First-principles data

| Compound | Functional | Interlayer distance at the interface [angstrom] |
|---|---|---|
| Pt3Sn(111) on top of ReO3(110) (rhenium trioxide type) | r²SCAN+rVV10 | 1.97 |
| RuAl(110) on top of HfO2(111) (baddeleyite structure) | r²SCAN+rVV10 | 2.01 |
| Rh(001) on top of Ta3N5(110) (pseudobrookite type) | r²SCAN+rVV10 | 1.60 |
| Ni(001) on top of C(110) (diamond structure) | r²SCAN+rVV10 | 1.66 |
| Pd(111) on top of Y2SiO5(001) (X2 oxyorthosilicate type) | r²SCAN+rVV10 | 2.16 |
| Pd(111) on top of ZrO2(001) (tetragonal zirconia structure) | r²SCAN+rVV10 | 1.94 |
| Ni(111) on ZnO(10−10) (wurtzite structure) | r²SCAN+rVV10 | 2.00 |
| Ir(111) on SnO2-ended BaSnO3(001) (cubic perovskite structure) | r²SCAN+rVV10 | 2.16 |